r2SCAN predicts that an O vacancy occupied by a single H atom in amorphous In-Sn-Zn-O (In:Sn:Zn = 1:1:1) (remark: a learned potential made the glass; not checked against measurements; in r2SCAN it would probably ionise first at some sites) has a SD over sites of the lowest one-hop barrier from H on a metal to a hydroxyl, charge state +1 of 0.36 eV and a std. dev. of the lowest single-hop energy barrier over sites, H migration among metal sites, charge state +1 of 0.49 eV.

DD-PBE0 gives amorphous indium tantalum oxide (In:Ta = 5:1 in atomic ratio) with interstitial hydrogen (remark: a learned potential made the glass; not checked against measurements; in r2SCAN it would probably ionise first at most sites) a std. dev. of the lowest single-hop energy barrier over sites, H migration among metal sites, charge state -1 of 0.29 eV.

DD-PBE0 predicts that a substitutional chlorine impurity (Cl_O) in amorphous InGaZnO₄ prepared by melt quenching at 270 K/ps (remark: a learned potential made the glass; not checked against measurements; a lower hop is often missed; one hop doesn't show how mobile it is; the sites that gave a value needn't be typical) has a standard deviation over sites of the lowest single-hop barrier for Cl migration, charge +1 of 0.78 eV.

r2SCAN predicts that an H-occupied O vacancy in amorphous In-Al oxide with In:Al = 2:1 (remark: a learned potential made the glass; not checked against measurements; in r2SCAN it would probably ionise first at some sites) has a std. dev. of the lowest single-hop energy barrier over sites, H migration among metal sites, charge state +1 of 0.32 eV.

DD-PBE0 gives oxygen vacancy (V_O) in amorphous indium gallium oxide with In:Ga = 3:1 (remark: a learned potential made the glass; not checked against measurements; only 11 of 32 sites gave a value; in r2SCAN it would probably ionise first at most sites; a larger cell would probably lower r2SCAN's barrier at most sites) a σ over sites of the lowest single-hop barrier for vacancy migration, charge 0 of 0.70 eV.

DD-PBE0 gives Cl_O in amorphous In-Ga-Zn-O (In:Ga:Zn = 2:1:1) (remark: a learned potential made the glass; not checked against measurements; a lower hop is often missed; one hop doesn't show how mobile it is) a standard deviation over sites of the lowest single-hop barrier for Cl migration, charge +1 of 0.69 eV.